Calculations on a (101) film of Ti2Pd (about 12 Å thick, with Mg for the outermost Ti) with HISS yield a calculated band gap of 0.0 eV.